Calculated properties

Calculations on HgZnSb (space group P4/nmm) with r2SCAN yield a volume of 26 Å³ per atom.